Simulation summary

Bi$_{2}$O$_{2}$S (space group P-3m1, No. 164), under biaxial strain of -2% in the (0001) plane
functional: SOGGA11
avg. in-plane stress (+ = tension): -2.837 GPa

Zn$_{4}$InGaO$_{7}$ (space group P6$_{3}$/mmc, No. 194), -3.6% equibiaxial strain in (11-20), other strain components zero
functional: GGA-PBEsol
avg. in-plane stress (+ = tension): -14.50 GPa

TiSnPtS$_{6}$ (space group R3, No. 146), under biaxial strain of +2.4% in the (0001) plane
functional: r2SCAN+D3(BJ)
avg. in-plane stress (+ = tension): 3.319 GPa

ordered SnS0.25Se0.25Te0.5 (space group R3m), +3.6% biaxial strain in the (11-20) plane, other dimensions held
functional: r²SCAN
avg. in-plane stress (+ = tension): 2.074 GPa

NaH3N3C3O3Cl (space group R3m), -0.75% biaxial strain in the (0001) plane
functional: LDA
avg. in-plane stress (+ = tension): -0.348 GPa

GeTiO$_{4}$ (space group Cc, No. 9), under biaxial strain of -2% in the (100) plane
functional: rigid-ion Morse (force field)
remark: doubtful
avg. in-plane stress (+ = tension): -0.543 GPa

La$_{2}$FeAlO$_{6}$ (space group I4/m, No. 87), under biaxial strain of +3% in the (001) plane
functional: HSE
remark: not the ground state
avg. in-plane stress (+ = tension): 8.292 GPa

PtNi$_{5}$ (space group P-6m2, No. 187), under biaxial strain of -1.5% in the (0001) plane
functional: HSE
remark: doubtful
avg. in-plane stress (+ = tension): -1.187 GPa

BeCdSe$_{2}$ (space group Cm, No. 8), -2.25% equibiaxial strain in (010), other strain components zero
functional: r²SCAN
avg. in-plane stress (+ = tension): -3.867 GPa

Ba$_{2}$Ag$_{2}$S$_{2}$Se (space group C2/m, No. 12), under biaxial strain of -1.5% in the (001) plane
functional: optB88-vdW
avg. in-plane stress (+ = tension): -1.364 GPa

Mo$_{3}$SSe$_{4}$Te (space group Cm, No. 8), -3.6% equibiaxial strain in (100), other strain components zero
functional: rVV10
avg. in-plane stress (+ = tension): -6.543 GPa

BN (space group Fmm2, No. 42), under biaxial strain of +2% in the (010) plane
functional: r2SCAN+rVV10
avg. in-plane stress (+ = tension): 20.48 GPa

Mo3WO12 (space group P1), +3% biaxial strain in the (001) plane
functional: GGA-PBEsol
remark: doubtful: two programs disagree under PBEsol
avg. in-plane stress (+ = tension): -0.475 GPa

rhombohedral BaBiO3 (space group R-3), +2.25% biaxial strain in the (11-20) plane, other dimensions held
functional: HSE
avg. in-plane stress (+ = tension): 5.249 GPa

Ba$_{2}$Zn$_{4}$Bi$_{3}$P (space group C222, No. 21), under biaxial strain of +3% in the (001) plane
functional: r2SCAN+SOC
avg. in-plane stress (+ = tension): 2.194 GPa

SnGe (space group F-43m, No. 216), under biaxial strain of +3% in the (001) plane
functional: TM
remark: doubtful: the differences between the cells may be largely numerical noise or rounding
avg. in-plane stress (+ = tension): 1.988 GPa

ZrSn$_{2}$S$_{5}$Se (space group P3m1, No. 156), +1.6% equibiaxial strain in (0001), other strain components zero
functional: SCAN+rVV10
avg. in-plane stress (+ = tension): 2.526 GPa

antimonselite (Sb$_{2}$Se$_{3}$), under biaxial strain of -3% in the (010) plane
functional: rVV10
avg. in-plane stress (+ = tension): -1.586 GPa

Ag3As11 (space group Cm), -1% biaxial strain in the (001) plane
functional: MACE-MPA-0 (machine-learned potential)
remark: doubtful: a label or description may not fit the structure that was computed
avg. in-plane stress (+ = tension): -0.539 GPa

AgCu$_{8}$ (space group I4/mmm, No. 139), under biaxial strain of +1.6% in the (001) plane
functional: GGA-PBEsol
avg. in-plane stress (+ = tension): 1.584 GPa

TaNbBi2 (space group Pmm2), +2% biaxial strain in the (010) plane
functional: r²SCAN
avg. in-plane stress (+ = tension): 2.007 GPa

B$_{7}$P$_{2}$As$_{3}$Sb$_{2}$ (space group R3m, No. 160), +3.6% equibiaxial strain in (11-20), other strain components zero
functional: r²SCAN
avg. in-plane stress (+ = tension): 10.93 GPa

In$_{2}$SnBi$_{2}$ (space group C2/m, No. 12), under biaxial strain of +1% in the (100) plane
functional: GGA-PBEsol
avg. in-plane stress (+ = tension): 0.564 GPa

WO$_{3}$ (space group P-42$_{1}$m, No. 113), under biaxial strain of -2.25% in the (100) plane
functional: GGA-PBEsol
remark: doubtful: two programs disagree under PBEsol
avg. in-plane stress (+ = tension): -3.089 GPa